Computed values

compound, symmetry, functional, density of electronic states g(E) within roughly 0.2 eV on either side of the Fermi level [states/eV per atom]
Cu₃Mg₂CdP₄, "P-42m, #111", PBEsol, 0.485